osmium (Os) in P63/mmc, cleavage on the (10-10) plane, bulk interplanar distance at the cut d = 1.58 Å / r²SCAN+rVV10 on r²SCAN geometries (remark: not checked against measurements; r2SCAN probably overstates the clean faces' magnetism) / relaxed work of separation W_sep in the 1×1 surface cell (both surfaces combined): 8.22 J/m² / rigid W_sep (both faces together, unrelaxed): 8.56 J/m² / peak cohesive stress in unrelaxed cleavage, approximated by the stress at r2SCAN's peak-stress opening: 58.0 GPa
HfB2 in P6/mmm, cleavage on the (10-10) plane, AlB2-type structure, cut between atomic planes 0.91 Å apart, with Hf outermost on one side and B on the other / r²SCAN+rVV10 on r²SCAN geometries (remark: not checked against measurements; r2SCAN probably overstates the clean faces' magnetism) / relaxed work of separation W_sep in the 1×1 surface cell (both surfaces combined): 9.09 J/m² / rigid W_sep (both faces together, unrelaxed): 10.15 J/m² / peak cohesive stress in unrelaxed cleavage, approximated by the stress at r2SCAN's peak-stress opening: 60.1 GPa
aluminium phosphide (AlP) in F-43m, cleavage on the (110) plane, both surfaces Al–P terminated, initial interplanar distance 1.94 Å at the cleavage plane / r²SCAN+rVV10 on r²SCAN geometries (remark: not checked against measurements) / relaxed work of separation W_sep in the 1×1 surface cell (both surfaces combined): 2.35 J/m² / rigid W_sep (both faces together, unrelaxed): 3.42 J/m² / peak cohesive stress in unrelaxed cleavage, approximated by the stress at r2SCAN's peak-stress opening: 20.9 GPa
ZrAl3 in I4/mmm, cleavage on the (110) plane, D023 structure, a cut that shares one atomic plane's atoms between the two sides, with Al outermost on both sides / r2SCAN meta-GGA (remark: not checked against measurements; r2SCAN probably overstates the clean faces' magnetism) / relaxed work of separation W_sep in the 1×1 surface cell (both surfaces combined): 3.28 J/m²
hafnium diselenide (HfSe2) in P-3m1, cleavage on the (0001) plane, 1T polytype, split across a 3.10 Å interplanar gap, selenium exposed on both sides / r²SCAN+rVV10 (remark: not checked against measurements) / relaxed work of separation W_sep in the 1×1 surface cell (both surfaces combined): 0.308 J/m² / rigid W_sep (both faces together, unrelaxed): 0.308 J/m² / critical cleavage stress σ_c for rigid separation: 1.46 GPa / opening δ at σ_max: 0.64 Å
aluminum antimonide (AlSb) in F-43m, cleavage on the (100) plane, cleaved between atomic layers 1.54 Å apart, one surface Al-terminated and the other Sb-terminated / r2SCAN meta-GGA (remark: not checked against measurements; the clean faces are a reconstruction, which may need heat to form; may depend on the slab's thickness) / relaxed work of separation W_sep in the 1×1 surface cell (both surfaces combined): 2.83 J/m²
molybdenum (Mo) in Im-3m, cleavage through a sheet of W on Mo sites in the (100) plane, 2.52 W atoms/nm² (1 per 4 primitive surface cells), charge-neutral supercell, cleaved between atomic layers 1.58 Å apart / r2SCAN meta-GGA (remark: not checked against measurements; r2SCAN probably overstates the clean faces' magnetism) / relaxed work of separation W_sep (both surfaces combined): 6.99 J/m²
tantalum trialuminide (TaAl3) in I4/mmm, cleavage on the (101) plane, D0₂₂, cleaved between planes 0.87 Å apart, Al-terminated on both sides / r²SCAN+rVV10 on r²SCAN geometries (remark: not checked against measurements; r2SCAN probably overstates the clean faces' magnetism) / relaxed work of separation W_sep in the 1×1 surface cell (both surfaces combined): 4.99 J/m² / rigid W_sep (both faces together, unrelaxed): 5.07 J/m² / peak cohesive stress in unrelaxed cleavage, approximated by the stress at r2SCAN's peak-stress opening: 29.1 GPa
HfO2 in Pca21, cleavage on the (010) plane, polar orthorhombic structure, axes b < c < a, with a stepped cut in a cell of 5.24 × 10.10 Å / r2SCAN meta-GGA (remark: not checked against measurements) / Griffith work of fracture after relaxation (both fracture surfaces together, lowest-energy structure identified by r2SCAN): 3.79 J/m²
titanium diboride (TiB2) in P6/mmm, cleavage on the (10-10) plane, AlB2-type, stepped cleavage, 3.02 × 6.45 Å surface cell / r²SCAN+rVV10 on r²SCAN geometries (remark: not checked against measurements; r2SCAN probably overstates the clean faces' magnetism) / Griffith work of fracture after relaxation (both fracture surfaces together, lowest-energy structure identified by r2SCAN): 9.22 J/m²
vanadium trialuminide (VAl3) in I4/mmm, cleavage on the (101) plane, D0_22 structure, stepped cleavage in a 4.89 × 7.21 Å cell, γ = 74° / PBEsol on rescaled r²SCAN geometries (remark: not checked against measurements; may be of another magnetic state) / Griffith work of fracture after relaxation (both fracture surfaces together, lowest-energy structure identified by r2SCAN): 4.02 J/m²
Ru in P63/mmc, cleavage through a sheet of Cu on Ru sites in the (0001) plane, 5.26 Cu per nm² or 1 per 3 primitive cells of the plane, neutral cell, cut between atomic planes 2.13 Å apart / PBEsol on rescaled r²SCAN geometries (remark: not checked against measurements) / relaxed work of separation W_sep (both surfaces combined): 5.35 J/m²
ruthenium oxide (RuO2) in P42/mnm, cleavage on the (110) plane, rutile-type, interlayer spacing 0.70 Å at the cleavage plane, O as the top layer of each surface / r2SCAN meta-GGA (remark: not checked against measurements) / relaxed work of separation W_sep in the 1×1 surface cell (both surfaces combined): 2.81 J/m²
metallic rhodium (Rh) in Fm-3m, cleavage through a sheet of interstitial H in the (111) plane, 2 H per primitive in-plane unit cell (planar density 31.98 × 10¹⁴ cm⁻²), electrically neutral cell, fracture plane between layers originally 2.19 Å apart / r²SCAN+rVV10 on r²SCAN geometries (remark: not checked against measurements; the guests' form in the crystal is probably only metastable) / relaxed work of separation W_sep (both surfaces combined): 1.303 J/m²
cadmium(II) sulfide (CdS) in F-43m, cleavage on the (111) plane, cut with steps, periodic cell with sides 8.31 and 8.31 Å and included angle 60° / r²SCAN+rVV10 on r²SCAN geometries (remark: not checked against measurements; may depend on the slab's thickness) / Griffith work of fracture after relaxation (both fracture surfaces together, lowest-energy structure identified by r2SCAN): 1.424 J/m²
BP in F-43m, cleavage on the (100) plane, cut between atomic planes 1.13 Å apart, with P outermost on one side and B on the other / r2SCAN meta-GGA (remark: not checked against measurements; may depend on the slab's thickness) / relaxed work of separation W_sep in the 1×1 surface cell (both surfaces combined): 7.39 J/m² / rigid W_sep (both faces together, unrelaxed): 7.80 J/m² / rigid W_sep per broken bond: 2.50 eV
copper (Cu) in Fm-3m, cleavage through a sheet of S on Cu sites in the (111) plane, 6.03 S atoms/nm² (1 per 3 primitive surface cells), charge-neutral supercell, cleaved between atomic layers 2.06 Å apart / PBEsol on rescaled r²SCAN geometries (remark: not checked against measurements) / relaxed work of separation W_sep (both surfaces combined): 1.991 J/m²
potassium tantalum oxide (KTaO3) in Pm-3m, cleavage on the (100) plane, cubic perovskite structure, cleaved across a 2.00 Å interlayer gap, exposing an K,O layer on one surface and an Ta,O layer on the opposite surface / PBEsol on rescaled r²SCAN geometries (remark: not checked against measurements; may depend on the slab's thickness) / relaxed work of separation W_sep in the 1×1 surface cell (both surfaces combined): 2.31 J/m² / rigid W_sep (both faces together, unrelaxed): 3.64 J/m²
barium titanium oxide (BaTiO3) in P4mm, cleavage on the (001) plane, tetragonal perovskite structure, with a stepped cut in a cell of 7.94 × 7.94 Å / PBEsol on rescaled r²SCAN geometries (remark: not checked against measurements; may be of another magnetic state; in r2SCAN the structure is unstable, or nearly so, even before it's strained; may depend on the slab's thickness) / Griffith work of fracture after relaxation (both fracture surfaces together, lowest-energy structure identified by r2SCAN): 2.02 J/m²
CdTe in F-43m, cleavage on the (100) plane, cut between atomic planes 1.64 Å apart, with Te outermost on one side and Cd on the other / r²SCAN+rVV10 on r²SCAN geometries (remark: not checked against measurements; the clean faces are a reconstruction, which may need heat to form; may depend on the slab's thickness) / relaxed work of separation W_sep in the 1×1 surface cell (both surfaces combined): 2.24 J/m²
Sc in P63/mmc, cleavage on the (10-10) plane, cut between atomic planes 1.92 Å apart / PBEsol on rescaled r²SCAN geometries (remark: not checked against measurements) / relaxed work of separation W_sep in the 1×1 surface cell (both surfaces combined): 2.64 J/m² / rigid W_sep (both faces together, unrelaxed): 2.74 J/m² / peak cohesive stress in unrelaxed cleavage, approximated by the stress at r2SCAN's peak-stress opening: 12.1 GPa
RuTi intermetallic in Pm-3m, cleavage on the (100) plane, stepped fracture surface, lateral cell size 3.07 Å by 6.13 Å / r²SCAN+rVV10 on r²SCAN geometries (remark: not checked against measurements; r2SCAN probably overstates the clean faces' magnetism) / Griffith work of fracture after relaxation (both fracture surfaces together, lowest-energy structure identified by r2SCAN): 6.70 J/m²
hafnium monocarbide (HfC) in Fm-3m, cleavage on the (100) plane, both surfaces Hf–C terminated, initial interplanar distance 2.32 Å at the cleavage plane / PBEsol on rescaled r²SCAN geometries (remark: not checked against measurements) / relaxed work of separation W_sep in the 1×1 surface cell (both surfaces combined): 3.89 J/m² / rigid W_sep (both faces together, unrelaxed): 4.10 J/m² / peak cohesive stress in unrelaxed cleavage, approximated by the stress at r2SCAN's peak-stress opening: 32.0 GPa
cobalt disilicide (CoSi2) in Fm-3m, cleavage on the (211) plane, CaF2-type, interlayer spacing of 1.08 Å at the cleavage plane, mixed Co–Si termination on both faces / r2SCAN meta-GGA (remark: not checked against measurements) / relaxed work of separation W_sep in the 1×1 surface cell (both surfaces combined): 4.17 J/m² / rigid W_sep (both faces together, unrelaxed): 4.44 J/m² / critical cleavage stress σ_c for rigid separation: 32.1 GPa / opening δ at σ_max: 0.51 Å / rigid W_sep per broken bond: 0.60 eV